Sb4SeS2Te3 in P1, No. 1
functional: PBE+D3(BJ)
energy of mixing from Sb4S3Te3 and Sb4Se3Te3 in the P1 structure: 0.026 meV/atom